DFT results

[HSE06] hexagonal lanthana, iron replacing lanthanum, charge +1, spin 3, about Cs symmetry, nucleus: O with 5 La at 2.68 to 2.80 Å and 4 O at 2.97 to 3.02 Å, 3.31 Å from the atom with the most spin: principal component of A(¹⁷O) with the smallest absolute value = 14.3 MHz, ¹⁷O principal hyperfine coupling constant (middle by magnitude) = 14.4 MHz, ¹⁷O principal hyperfine coupling constant (largest in magnitude) = -48.8 MHz, core correction A_1c to the ¹⁷O Fermi-contact hyperfine coupling = 18.0 MHz
[HSE06] baddeleyite (zirconium dioxide), scandium replacing zirconium, charge 0, spin 1/2, about C1 symmetry, nucleus: O with 2 Zr at 2.02 to 2.05 Å and 1 Sc at 2.15 Å, 2.74 Å from the atom with the most spin (remark: a lower, rearranged state exists): principal component of A(¹⁷O) with the smallest absolute value = 1.02 MHz, ¹⁷O principal hyperfine coupling constant (middle by magnitude) = 1.28 MHz, ¹⁷O principal hyperfine coupling constant (largest in magnitude) = -14.0 MHz, core correction A_1c to the ¹⁷O Fermi-contact hyperfine coupling = 4.11 MHz
[HSE06] monoclinic hafnia, mercury replacing hafnium, charge -3, spin 1/2, about C1 symmetry, nucleus: O with 2 Hf at 1.93 to 2.02 Å and 1 Hg at 2.31 Å, 2.31 Å from the atom with the most spin (remark: this charge is never the stable one): principal component of A(¹⁷O) with the smallest absolute value = -71.1 MHz, ¹⁷O principal hyperfine coupling constant (middle by magnitude) = -71.4 MHz, ¹⁷O principal hyperfine coupling constant (largest in magnitude) = -90.0 MHz, core correction A_1c to the ¹⁷O Fermi-contact hyperfine coupling = 3.96 MHz
[HSE06] α-aluminum oxide, tungsten interstitial, charge +2, spin 1, about S6 symmetry, nucleus: O with 4 Al at 1.86 to 2.00 Å, 3.3 Å from the atom with the most spin, mean of 6 alike: principal component of A(¹⁷O) with the smallest absolute value = 0.01 MHz, ¹⁷O principal hyperfine coupling constant (middle by magnitude) = 0.56 MHz, ¹⁷O principal hyperfine coupling constant (largest in magnitude) = 0.79 MHz, core correction A_1c to the ¹⁷O Fermi-contact hyperfine coupling = 0.01 MHz
[HSE06] HfSiO4 (hafnium orthosilicate) (space group #141), fluorine replacing oxygen paired with a hydrogen interstitial, charge -1, spin 1/2, about C1 symmetry, nucleus: O with 1 Si at 1.61 Å and 2 Hf at 2.20 Å, 2.2 Å from the atom with the most spin (remark: this charge is never the stable one): principal component of A(¹⁷O) with the smallest absolute value = -1.96 MHz, ¹⁷O principal hyperfine coupling constant (middle by magnitude) = 3.75 MHz, ¹⁷O principal hyperfine coupling constant (largest in magnitude) = 4.08 MHz, core correction A_1c to the ¹⁷O Fermi-contact hyperfine coupling = 0.67 MHz
[HSE06] alpha-quartz silicon dioxide, germanium replacing silicon paired with a copper interstitial, charge 0, spin 1/2, about C1 symmetry, nucleus: O with 1 Si at 1.60 Å and 1 Ge at 1.77 Å, 3.44 Å from the atom with the most spin (remark: this charge is never the stable one): principal component of A(¹⁷O) with the smallest absolute value = -19.4 MHz, ¹⁷O principal hyperfine coupling constant (middle by magnitude) = -19.7 MHz, ¹⁷O principal hyperfine coupling constant (largest in magnitude) = -39.7 MHz, core correction A_1c to the ¹⁷O Fermi-contact hyperfine coupling = 4.85 MHz
[HSE06] bixbyite In2O3 (space group Ia-3), Mg on In's site next to Mg on In's site, charge -1, spin 1/2, on the In site with 6 O at a mean 2.18 Å and the In site with 6 O at a mean 2.19 Å, about C1 symmetry, nucleus: O with 3 In at 2.14 to 2.20 Å and 1 Mg at 2.18 Å, 2.8 Å from the atom with the most spin (remark: this charge is never the stable one): principal component of A(¹⁷O) with the smallest absolute value = 2.30 MHz, ¹⁷O principal hyperfine coupling constant (middle by magnitude) = 2.55 MHz, ¹⁷O principal hyperfine coupling constant (largest in magnitude) = -18.9 MHz, core correction A_1c to the ¹⁷O Fermi-contact hyperfine coupling = 5.86 MHz
[HSE06] rutile titania, magnesium replacing titanium paired with magnesium replacing titanium, charge -1, spin 1/2, about C1 symmetry, nucleus: O with 3 Ti at 1.91 to 2.05 Å, 2.94 Å from the atom with the most spin (remark: this charge is never the stable one): principal component of A(¹⁷O) with the smallest absolute value = 0.93 MHz, ¹⁷O principal hyperfine coupling constant (middle by magnitude) = 1.06 MHz, ¹⁷O principal hyperfine coupling constant (largest in magnitude) = -12.4 MHz, core correction A_1c to the ¹⁷O Fermi-contact hyperfine coupling = 3.57 MHz
[HSE06] rutile germania, arsenic replacing germanium paired with fluorine replacing oxygen, charge +1, spin 1/2, about Cs symmetry, nucleus: O with 2 Ge at 1.86 to 1.93 Å and 1 As at 1.90 Å, 1.9 Å from the atom with the most spin (remark: this charge is never the stable one): principal component of A(¹⁷O) with the smallest absolute value = -75.0 MHz, ¹⁷O principal hyperfine coupling constant (middle by magnitude) = -75.4 MHz, ¹⁷O principal hyperfine coupling constant (largest in magnitude) = -134 MHz, core correction A_1c to the ¹⁷O Fermi-contact hyperfine coupling = 14.9 MHz
[HSE06] beta-Ga2O3 (space group C2/m), Ca on Ga's site next to F on O's site, charge +1, spin 1/2, on the O site with 3 Ga at a mean 1.91 Å and the Ga site with 6 O at a mean 2.00 Å, about C1 symmetry, nucleus: O with 3 Ga at 1.86 to 1.95 Å, 2.78 Å from the atom with the most spin: principal component of A(¹⁷O) with the smallest absolute value = -0.14 MHz, ¹⁷O principal hyperfine coupling constant (middle by magnitude) = 0.15 MHz, ¹⁷O principal hyperfine coupling constant (largest in magnitude) = -20.9 MHz, core correction A_1c to the ¹⁷O Fermi-contact hyperfine coupling = 5.54 MHz
[HSE06] cubic yttria (space group #206), germanium replacing yttrium paired with germanium replacing yttrium, charge -1, spin 1/2, on the Y site with 6 O at a mean 2.28 Å and the Y site with 6 O at a mean 2.28 Å, about C1 symmetry, nucleus: O with 1 Ge at 1.84 Å and 3 Y at 2.35 to 2.44 Å, 1.84 Å from the atom with the most spin (remark: this charge is never the stable one): principal component of A(¹⁷O) with the smallest absolute value = -42.4 MHz, ¹⁷O principal hyperfine coupling constant (middle by magnitude) = -42.6 MHz, ¹⁷O principal hyperfine coupling constant (largest in magnitude) = -84.0 MHz, core correction A_1c to the ¹⁷O Fermi-contact hyperfine coupling = 10.5 MHz
[HSE06] Si2N2O (space group Cmc21), F on O's site next to N on O's site, charge +1, spin 1/2, about Cs symmetry, nucleus: O with 2 Si at 1.62 to 1.63 Å, 5.18 Å from the atom with the most spin, mean of 2 alike: principal component of A(¹⁷O) with the smallest absolute value = -1.76 MHz, ¹⁷O principal hyperfine coupling constant (middle by magnitude) = -1.81 MHz, ¹⁷O principal hyperfine coupling constant (largest in magnitude) = -2.95 MHz, core correction A_1c to the ¹⁷O Fermi-contact hyperfine coupling = 0.23 MHz